Simulation summary

[DFT-PBEsol] Y6RuSb2(10-10) surface in P-62m, d_slab = 21.1 Å: DOS near E_F (about ±0.2 eV) = 1.012 states/eV per atom
[DFT-PBEsol] SrGa2Si2(11-20) surface in P-3m1, d_slab = 8.4 Å: DOS near E_F (about ±0.2 eV) = 0.171 states/eV per atom
[DFT-PBEsol] Ca3YHf2As6(010) surface in C2/m, d_slab = 17.8 Å: DOS near E_F (about ±0.2 eV) = 0.356 states/eV per atom
[optPBE-vdW] Ti4TaRu3Cu2 in R3m: DOS near E_F (about ±0.2 eV) = 0.652 states/eV per atom
[DFT-HSE06] Mg2Pt in I4/mcm (remark: doubtful): DOS near E_F (about ±0.2 eV) = 0.164 states/eV per atom
[DFT-HSE06] Fe5Ir(010) surface in Cmmm, d_slab = 4.3 Å: DOS near E_F (about ±0.2 eV) = 0.292 states/eV per atom, spin polarisation of the electronic states near the Fermi level = -45.07 %, maximum spin magnetic moment on a single atom = 3.372 μ_B
[BEEF-vdW] Co4PdNi(11-20) surface in P-6m2, d_slab = 3.8 Å: DOS near E_F (about ±0.2 eV) = 1.284 states/eV per atom, spin polarisation of the electronic states near the Fermi level = -71.25 %, maximum spin magnetic moment on a single atom = 1.938 μ_B
[DFT-HSE06] Cu2Sb3(10-11) surface in R-3c, d_slab = 5.6 Å (remark: doubtful): DOS near E_F (about ±0.2 eV) = 0.168 states/eV per atom
[r²SCAN+SOC] BaCu2Si(010) surface in Pmmn, d_slab = 13.1 Å: DOS near E_F (about ±0.2 eV) = 0.326 states/eV per atom
[r²SCAN+SOC] La2AuAl6Ge4(10-11) surface in R-3m, d_slab = 7.3 Å (remark: doubtful): DOS near E_F (about ±0.2 eV) = 0.294 states/eV per atom
[DFT-r2SCAN] SrCoZnP(101) surface in P4/nmm, d_slab = 3.5 Å (remark: doubtful): DOS near E_F (about ±0.2 eV) = 0.593 states/eV per atom
[HISS+SOC] MgY2Ga2 in P4/mbm: DOS near E_F (about ±0.2 eV) = 0.491 states/eV per atom